Computed values

We ran r²SCAN on trigonal Ca9In3O2 in P-3m1 and found that its average DOS within approximately ±0.4 eV of the Fermi level is 0.658 states/eV per atom.
When tetragonal Bi5PtSr8 in I-4 is calculated with HISS, the average DOS within approximately ±0.4 eV of the Fermi level is 0.471 states/eV per atom.